formula; functional; density [g/cm³]; energy above competing phases [meV/atom]; states at Fermi level [per eV per atom]; measured
AlN3Ti4 MAX phase; PBEsol; 4.89; -22; 0.15; density = 4.7 g/cm³ (413 MAX phase)